Calculated properties

ordered Al0.5Ga0.5N in Pmc21
functional: LDA
remark: doubtful: it includes the strain energy of another functional's geometry
E_mix (ref. AlN and GaN, both P63mc): 2.762 meV/atom